Q: What does PBE+D3(BJ) give for In2AsN (P-4m2) (remark: doubtful)?
A: The density of electronic states g(E) within roughly 0.4 eV on either side of the Fermi level is 0.150 states/eV per atom.

Task: estimate the DFT-PBE result for TaTi2B6 (R-3m, rhombohedral).
Answer: density of electronic states g(E) within roughly 0.4 eV on either side of the Fermi level 0.221 states/eV per atom, modulus of rigidity (Hill average) 246.6 GPa, VRH Young's modulus 568.6 GPa, max. Γ phonon freq. (computed cell) 873.1 cm^-1, Poisson's ratio from the Hill-averaged bulk and shear moduli 0.153 and polycrystalline longitudinal sound velocity 9.164 km s⁻¹

Q: What does DFT-PBEsol give for HfV2B6 (R-3m, rhombohedral)?
A: The density of electronic states g(E) within roughly 0.4 eV on either side of the Fermi level is 0.397 states/eV per atom, the modulus of rigidity (Hill average) is 232.5 GPa, the VRH Young's modulus is 545.8 GPa, the max. Γ phonon freq. (computed cell) is 940.9 cm^-1, the E_mix (ref. HfB2 and VB2, both P6/mmm) is 79.02 meV atom⁻¹ and the Poisson's ratio from the Hill-averaged bulk and shear moduli is 0.174.

Q: What does DFT (LDA) give for Hf4CN3 (Pm-3m) (remark: doubtful)?
A: The density of electronic states g(E) within roughly 0.4 eV on either side of the Fermi level is 0.255 states/eV per atom.

Q: What does DFT-PBEsol give for Ru2AlSi (P4/mmm, tetragonal) (2/2 SL) (remark: doubtful)?
A: The density of electronic states g(E) within roughly 0.4 eV on either side of the Fermi level is 0.425 states/eV per atom.

Task: estimate the DFT-PBEsol result for Sc4Se3S (Pm-3m).
Answer: density of electronic states g(E) within roughly 0.4 eV on either side of the Fermi level 0.554 states/eV per atom, max. Γ phonon freq. (computed cell) 266.6 cm^-1 and E_mix (ref. ScS and ScSe, both Fm-3m) 20.67 meV atom⁻¹

Task: estimate the RPBE result for NbMo (Pm-3m, cubic).
Answer: density of electronic states g(E) within roughly 0.4 eV on either side of the Fermi level 0.665 states/eV per atom

Q: What does TPSS give for Ag (Fm-3m)?
A: The density of electronic states g(E) within roughly 0.4 eV on either side of the Fermi level is 0.294 states/eV per atom.